Crystal  Symmetry  Theory  Result
SnPbGe4S2Te4  Cm  DFT (PBEsol)  average distance from Sn to its 3 nearest neighbors 2.711 Å; average distance from Pb to its 3 nearest neighbors 2.839 Å
Ca3SnGe2Te6  P1  DFT (PBEsol)  average distance from Sn to its 3 nearest neighbors 3.051 Å